We ran rev-vdW-DF2 on r2SCAN+rVV10 geometries on the reaction Si-C + H2O → Si-OH + H-C of one molecule with one Si-C bond in organosilicate glass (SiCOH) with CH2 as a quarter of its bridges (modelled as Si32C16O48H32) (at one 1.86 Å bond picked as typical, with the attacked Si bonded to 3 O and 1 C, and the leaving C to 2 H and 2 Si at angles of 106°, 109° and 117° to the bond) (remark: the same calculation in r2SCAN+rVV10 missed its lab check on reaction energies; the glass is a bond-switching model) and found that its reaction energy (from the free gas and the empty glass, negative if favourable) is -0.20 eV.
We ran r2SCAN+rVV10 on the reaction N (adatom) + Sb (top layer) → N (top layer) + Sb (adatom) (an adatom's exchange into the top layer) on clean GaSb(110) surface (surface cell area 1.58 nm²) (remark: not checked against measurements; other bonds change too) and found that its reaction energy is 0.29 eV.